Within EV93, VSnS₃Se (Pm, no. 6) (lattice parameters set to TaSnS₃Se values) is found to have a theoretical band-gap energy of 0.00 eV. MnFe₂Si (P4/mmm, no. 123) (++− spin pattern) was studied in DFT (PBEsol), where its mean NN distance equals 2.393 Å. Ir₃P₂ (P-4m2, no. 115) was studied in r2SCAN meta-GGA, where its density equals 14.73 g cm⁻³, its mean NN distance equals 2.283 Å, its a equals 3.452 Å, its lattice parameter c equals 6.041 Å and its mean distance between the Ir site and its first-shell neighbors equals 2.437 Å. WAs (Cmcm, no. 63) (+3% (001) biaxial strain, out-of-plane dimension fixed) was studied in PET-OMAD-S (machine-learned potential), where its strain energy per atom equals 39.21 meV/atom and its half-trace of the in-plane stress tensor (compression negative) equals 12.23 GPa. Within r2SCAN+rVV10, C₂₂H₁₂Se₄ (P-1, no. 2) is found to have a hole effective mass (harmonic mean over directions) of 2.309 m_e. ZrTiGe₂O₈ (I-4, no. 82) (-1.2% (001) biaxial strain) was studied in DD-r2SCANH, where its theoretical band-gap energy equals 5.06 eV. Tl₂SrZn₂S₄ (C2/m, no. 12) was studied in DFT (PBEsol), where its density equals 5.710 g cm⁻³, its mean NN distance equals 2.558 Å, its a equals 15.54 Å, its cell length b equals 3.932 Å, its lattice parameter c equals 7.629 Å and its angle β between the conventional lattice vectors a and c equals 109.6 deg. Sr₂MgAl₇ (P-4m2, no. 115) was studied in MACE-MPA-0 (machine-learned potential), where its atomic volume equals 22.8 Å^3/atom. Within PET-OMAD-S (machine-learned potential), Ba₃Cu₆SiGe₂ (C2/m, no. 12) (56% unlike-species pairs, C2/m ordering) is found to have an energy relative to the C2/m ordering with 67% unlike pairs of 0.048 meV/atom. Within PET-OMat-S (machine-learned potential), Sn₂Ge₂SSeTe₂ (R3m, no. 160) is found to have an E_form of -0.24 eV/atom. La4Co2Cu (R-3m) was studied in r2SCAN meta-GGA, where its density equals 7.048 g cm⁻³, its mean NN distance equals 2.585 Å, its a equals 5.260 Å, its lattice parameter c equals 21.74 Å and its mean distance between the La site and its first-shell neighbors equals 3.307 Å. Within r2SCAN meta-GGA, Ga₃NP₂ (P3m1, no. 156) is found to have an E_form of -0.33 eV/atom. Hf₃ZrAs₄O₂ (Amm2, no. 38) was studied in MACE-MPA-0 (machine-learned potential), where its lowest zone-center optical phonon frequency (negative if imaginary) equals 22.42 cm-1. Al₄NP₂As (Pm, no. 6) (lattice parameters set to Ga₄NP₂As values) was studied in HSE06 hybrid DFT, where its theoretical lowest direct band-gap energy E_dir equals 0.440 eV. Co8Ni (I4/mmm) was studied in HSE12s (remark: doubtful: it relaxed to a cell whose proportions differ from the given one's by over 8%), where its total magnetic moment per atom equals 2.00 μB per atom. Within SCAN, HfPdCoGa (F-43m, no. 216) is found to have a theoretical band-gap energy of 0.00 eV.